Simulation summary

Within rev-vdW-DF2, BiSbS3 (R3m) is found to have a stiffness matrix element C33 of 37.56 GPa, a stiffness matrix element C44 of 21.36 GPa and a Hill-averaged Poisson ratio of 0.237.
Sc2Se2Te (R3m) was studied in PBE+D3(BJ), where its stiffness matrix element C33 equals 56.30 GPa and its stiffness matrix element C44 equals 16.41 GPa.
Sc2GaN3 (I4/mmm) (lattice parameters set to Sc2AlN3 values) was studied in PBE, where its stiffness matrix element C33 equals 408.9 GPa and its stiffness matrix element C44 equals 156.7 GPa.
Within PBEsol, Bi2O2Te (I4/mmm) is found to have a stiffness matrix element C33 of 103.6 GPa, a stiffness matrix element C44 of 32.70 GPa, a Hill-averaged Poisson ratio of 0.295, an aggregate compressional wave velocity V_P of 3.697 km s⁻¹, a transverse elastic wave velocity in the polycrystal of 1.993 km s⁻¹ and a θ_D^el of 244.6 K.
Within PBEsol, PbSi5 (P3m1) is found to have a stiffness matrix element C33 of 141.0 GPa, a stiffness matrix element C44 of 36.14 GPa, a Hill-averaged Poisson ratio of 0.280, an aggregate compressional wave velocity V_P of 5.346 km s⁻¹, a transverse elastic wave velocity in the polycrystal of 2.955 km s⁻¹ and a θ_D^el of 344.3 K.
W3CP2 (R32) was studied in PBE, where its stiffness matrix element C33 equals 519.5 GPa and its stiffness matrix element C44 equals 177.5 GPa.
Within PBEsol, SnSi7 (P-4m2) is found to have a stiffness matrix element C33 of 134.1 GPa, a stiffness matrix element C44 of 61.65 GPa, a Hill-averaged Poisson ratio of 0.236, an empirically estimated Vickers hardness of 7.928 GPa, an aggregate compressional wave velocity V_P of 7.137 km s⁻¹ and a transverse elastic wave velocity in the polycrystal of 4.197 km s⁻¹.
anatase HfO2 (I41/amd) was studied in vdW-DF-C09, where its stiffness matrix element C33 equals 228.2 GPa and its stiffness matrix element C44 equals 23.67 GPa.
Within LDA, PbSnI4 (R-3m) is found to have a stiffness matrix element C33 of 23.30 GPa, a stiffness matrix element C44 of 7.55 GPa and a Hill-averaged Poisson ratio of 0.291.
Al2AsP (P-4m2) was studied in PBE, where its stiffness matrix element C33 equals 113.9 GPa, its stiffness matrix element C44 equals 56.10 GPa, its Hill-averaged Poisson ratio equals 0.255, its empirically estimated Vickers hardness equals 6.596 GPa, its aggregate compressional wave velocity V_P equals 6.656 km s⁻¹ and its transverse elastic wave velocity in the polycrystal equals 3.816 km s⁻¹.
ThInTe (P4/nmm) was studied in PBEsol, where its stiffness matrix element C33 equals 91.45 GPa, its stiffness matrix element C44 equals 35.70 GPa, its Hill-averaged Poisson ratio equals 0.294, its aggregate compressional wave velocity V_P equals 3.643 km s⁻¹, its transverse elastic wave velocity in the polycrystal equals 1.968 km s⁻¹ and its θ_D^el equals 214.2 K.
Within PBEsol, InGaAlP3 (P3m1) (on the lattice of InGaAlAs3) is found to have a stiffness matrix element C33 of 114.5 GPa, a stiffness matrix element C44 of 32.44 GPa, a Hill-averaged Poisson ratio of 0.169, an aggregate compressional wave velocity V_P of 5.271 km s⁻¹, a transverse elastic wave velocity in the polycrystal of 3.327 km s⁻¹ and a θ_D^el of 374.8 K.
Mg2SSe (R3m) was studied in LDA, where its stiffness matrix element C33 equals 91.37 GPa, its stiffness matrix element C44 equals 14.47 GPa, its Hill-averaged Poisson ratio equals 0.362, its aggregate compressional wave velocity V_P equals 5.302 km s⁻¹, its transverse elastic wave velocity in the polycrystal equals 2.468 km s⁻¹ and its θ_D^el equals 288.3 K.
Cu2InAlS4 (P-3m1) was studied in PBEsol, where its stiffness matrix element C33 equals 268.2 GPa, its stiffness matrix element C44 equals 3.45 GPa and its Hill-averaged Poisson ratio equals 0.391.
Within r2SCAN, BaSrZr2O6 (P4/mmm) is found to have a stiffness matrix element C33 of 331.4 GPa, a stiffness matrix element C44 of 82.77 GPa, a Hill-averaged Poisson ratio of 0.252, an aggregate compressional wave velocity V_P of 7.187 km s⁻¹, a transverse elastic wave velocity in the polycrystal of 4.141 km s⁻¹ and a θ_D^el of 560.3 K.
Within PBEsol, α-Tl is found to have a stiffness matrix element C33 of 61.41 GPa, a stiffness matrix element C44 of 9.68 GPa, an intraband plasma frequency ω_p (isotropic average) of 7.802 eV, a basal-plane Drude plasma energy ħω_p of 7.306 eV, a c-axis Drude plasma frequency of 8.710 eV and a ⟨ρλ⟩ (orientational average) of 10.74 10⁻¹⁶ Ω m². Experimentally, it has a C33 of 52.8 GPa (hexagonal, single crystal, 298 K, adiabatic) and a C44 of 7.2 GPa (α-Tl, hcp).
Within PBE, L10 AuCu is found to have a stiffness matrix element C33 of 154.9 GPa, a stiffness matrix element C44 of 54.63 GPa, an intraband plasma frequency ω_p (isotropic average) of 8.057 eV, a basal-plane Drude plasma energy ħω_p of 8.011 eV, a c-axis Drude plasma frequency of 8.148 eV and a ⟨ρλ⟩ (orientational average) of 8.600 10⁻¹⁶ Ω m².
Within LDA, GaAlSb2 (P3m1) is found to have a stiffness matrix element C33 of 121.4 GPa and a stiffness matrix element C44 of 25.67 GPa.
ZrSnTe (P4/nmm) (lattice parameters set to ZrGeTe values) was studied in PBE, where its stiffness matrix element C33 equals 210.3 GPa, its stiffness matrix element C44 equals 76.97 GPa, its Hill-averaged Poisson ratio equals 0.270, its aggregate compressional wave velocity V_P equals 5.248 km s⁻¹, its transverse elastic wave velocity in the polycrystal equals 2.944 km s⁻¹ and its θ_D^el equals 348.2 K.
Within r2SCAN, wurtzite CdS (P6_3mc) is found to have a stiffness matrix element C33 of 92.68 GPa, a stiffness matrix element C44 of 14.76 GPa, a Hill-averaged Poisson ratio of 0.372, an aggregate compressional wave velocity V_P of 4.190 km s⁻¹, a transverse elastic wave velocity in the polycrystal of 1.890 km s⁻¹ and a θ_D^el of 215.9 K. When it is measured, the C33 is 93.6 GPa, the C44 is 15 GPa (hexagonal, class 6mm), the Poisson's ratio is 0.38 (hexagonal, polycrystal, 293 K), the longitudinal speed of sound is 4.5 km/s (300 K), the transverse speed of sound is 1.84 km/s (wurtzite) and the Debye temperature is 216 K (calorimetric, low-temperature limit, T = 0; Mn impurity present).
Within optB88-vdW, SiGe (P3m1) is found to have a stiffness matrix element C33 of 167.7 GPa and a stiffness matrix element C44 of 46.41 GPa.
Within PBEsol, Al3As2Sb (I-4m2) is found to have a stiffness matrix element C33 of 95.49 GPa, a stiffness matrix element C44 of 44.56 GPa, a Hill-averaged Poisson ratio of 0.272, an empirically estimated Vickers hardness of 5.284 GPa, an aggregate compressional wave velocity V_P of 5.343 km s⁻¹ and a transverse elastic wave velocity in the polycrystal of 2.988 km s⁻¹.
Ga2PAs (R3m) was studied in PBE, where its stiffness matrix element C33 equals 145.7 GPa, its stiffness matrix element C44 equals 40.57 GPa, its Hill-averaged Poisson ratio equals 0.227, its empirically estimated Vickers hardness equals 6.895 GPa, its aggregate compressional wave velocity V_P equals 5.312 km s⁻¹ and its transverse elastic wave velocity in the polycrystal equals 3.158 km s⁻¹.
Within PBEsol, anti-K2NiF4-type Ca4Sb2O is found to have a stiffness matrix element C33 of 95.06 GPa, a stiffness matrix element C44 of 28.59 GPa, a Hill-averaged Poisson ratio of 0.230, an aggregate compressional wave velocity V_P of 5.005 km s⁻¹, a transverse elastic wave velocity in the polycrystal of 2.965 km s⁻¹ and a θ_D^el of 335.2 K.
Within PBEsol, GeSi7 (P-4m2) is found to have a stiffness matrix element C33 of 151.2 GPa, a stiffness matrix element C44 of 71.86 GPa, a Hill-averaged Poisson ratio of 0.229, an empirically estimated Vickers hardness of 9.053 GPa, an aggregate compressional wave velocity V_P of 7.902 km s⁻¹ and a transverse elastic wave velocity in the polycrystal of 4.683 km s⁻¹.
Within PBEsol+U, Ba2TiZrO6 (P4/mmm) is found to have a stiffness matrix element C33 of 322.6 GPa, a stiffness matrix element C44 of 100.3 GPa, a Hill-averaged Poisson ratio of 0.241, an aggregate compressional wave velocity V_P of 7.053 km s⁻¹, a transverse elastic wave velocity in the polycrystal of 4.119 km s⁻¹ and a θ_D^el of 569.2 K.
Sb2S3 (R-3m) was studied in revPBE+D3, where its stiffness matrix element C33 equals 36.75 GPa and its stiffness matrix element C44 equals 27.14 GPa.
rhombohedral GeSe was studied in PW91, where its stiffness matrix element C33 equals 37.13 GPa, its stiffness matrix element C44 equals 27.93 GPa, its Hill-averaged Poisson ratio equals 0.227, its aggregate compressional wave velocity V_P equals 3.641 km s⁻¹, its transverse elastic wave velocity in the polycrystal equals 2.164 km s⁻¹ and its θ_D^el equals 248.4 K.
Within LDA, Ga2TeSe (R3m) is found to have a stiffness matrix element C33 of 31.57 GPa, a stiffness matrix element C44 of 9.28 GPa and a Hill-averaged Poisson ratio of 0.254.
Within PBEsol, SrMg2Bi2 (P-3m1) (lattice parameters set to CaMg2Bi2 values) is found to have a stiffness matrix element C33 of 71.42 GPa, a stiffness matrix element C44 of 30.78 GPa, a Hill-averaged Poisson ratio of 0.264, an aggregate compressional wave velocity V_P of 3.624 km s⁻¹, a transverse elastic wave velocity in the polycrystal of 2.051 km s⁻¹ and a θ_D^el of 219.9 K.
Si3C (P-4m2) was studied in PBE, where its stiffness matrix element C33 equals 237.2 GPa, its stiffness matrix element C44 equals 112.6 GPa, its Hill-averaged Poisson ratio equals 0.233, its empirically estimated Vickers hardness equals 12.04 GPa, its aggregate compressional wave velocity V_P equals 9.228 km s⁻¹ and its transverse elastic wave velocity in the polycrystal equals 5.448 km s⁻¹.
Within PBEsol, Al3InN4 (I4/mmm) is found to have a stiffness matrix element C33 of 415.4 GPa, a stiffness matrix element C44 of 221.2 GPa, a Hill-averaged Poisson ratio of 0.213, an aggregate compressional wave velocity V_P of 9.118 km s⁻¹, a transverse elastic wave velocity in the polycrystal of 5.505 km s⁻¹ and a θ_D^el of 854.9 K.